First-principles data

Q: What does AM05+U give for LuInV2O8 (I-4)?
A: The volume is 11 Å³/atom.

Task: estimate the DFT (r2SCAN) result for Y6Co4NiPd (I4/mmm).
Answer: volume 20 Å³/atom

Q: What does DFT (r2SCAN) give for SrMgTl2 (Fm-3m)?
A: The volume is 28 Å³/atom.

Task: estimate the HISS+SOC result for Al5As4Sb (R3m).
Answer: volume 24 Å³/atom